First-principles data

LDA run on Sb4Te3Se3 (space group Cm), (010) surface, 4.1 Å film finished: electron affinity = 3.81 eV
r²SCAN run on trigonal CdHgTe₂ (space group P3m1), (112̄0) surface, 9.2 Å slab finished: electron affinity = 3.89 eV
PBE run on rhombohedral Mg₂Pt₃O₈ (space group R3̄m), (0001) surface, 4.8 Å slab finished: electron affinity = 2.66 eV
LDA run on monoclinic Al₄SiO₈ (space group C2/m), (001) surface, 7.4 Å slab finished: electron affinity = 4.64 eV
PBEsol+D3(BJ) run on trigonal Ga₂NP (space group P3m1), (112̄0) surface, 7.0 Å slab finished: electron affinity = 4.23 eV
HSE06+D3(BJ) run on orthorhombic Rb₂SnO₂ (space group P2₁2₁2₁), (100) surface, 8.8 Å slab finished: electron affinity = 0.65 eV
PBE run on monoclinic Y₂ScInN₄ (space group Cm), (010) surface, 8.4 Å slab finished: electron affinity = 2.61 eV
r²SCAN run on Hg2STe (space group R3m), (11-20) surface, 6.6 Å film finished: electron affinity = 4.41 eV
PBEsol run on Mo₃Se₄S₂, 2D sheet finished: electron affinity = 4.00 eV
LDA run on monoclinic ZrSn₂S₆ (space group C2/m), 2D sheet, 2-layer-thick film finished: electron affinity = 6.00 eV
PBEsol run on tetragonal Rb₄HCl₃ (space group P4/mmm), (110) surface, 16.1 Å slab finished: electron affinity = 0.94 eV
HSE06@PBE run on trigonal WSeS (space group P3̄m1), 2D sheet, 3-layer-thick film (remark: doubtful) finished: electron affinity = 3.27 eV
HSE03 run on orthorhombic HfZrO₄ (space group Pmmn), (010) surface, 5.4 Å slab finished: electron affinity = 1.94 eV
HSE06 run on hexagonal-diamond Ge (space group P6₃/mmc), (112̄0) surface, H-terminated 8.1 Å slab finished: electron affinity = 3.07 eV
PBEsol run on wurtzite CuCl (space group P6₃mc), (101̄0) surface, 13.3 Å slab finished: electron affinity = 4.31 eV
LAK run on rhombohedral MoS₂, 2D sheet, 1 monolayer finished: electron affinity = 4.35 eV [experimental value: MoS2 (P63/mmc): electron affinity 4 eV]
LDA run on InGaTe2 (space group P63mc), sheet, 3 layers (remark: doubtful) finished: electron affinity = 4.37 eV
PBE+D3(BJ) run on monoclinic Bi₃SbSe₂Te₄ (space group Cm), 2D sheet, 2-layer-thick film (remark: doubtful) finished: electron affinity = 5.03 eV
LDA run on hexagonal BAs (space group P6̄m2), 2D sheet, 1 monolayer finished: electron affinity = 4.28 eV
PBE0@PBE run on rhombohedral InGaS₂ (space group R3m), 2D sheet, 2-layer-thick film (remark: doubtful) finished: electron affinity = 4.17 eV
PBE run on trigonal BeZnO₂ (space group P3m1), (112̄0) surface, 5.9 Å slab finished: electron affinity = 3.57 eV
rev-vdW-DF2 run on CdI2-type SnSe₂, 2D sheet, 1 monolayer finished: electron affinity = 5.46 eV [experimental value: SnSe2 (P-3m1): electron affinity 5.18 eV (n-type)]
TPSS run on W₂MoS₆, 2D sheet finished: electron affinity = 4.14 eV
MS2 run on trigonal HfSeTe (space group P3m1), 2D sheet, 1 monolayer finished: electron affinity = 4.79 eV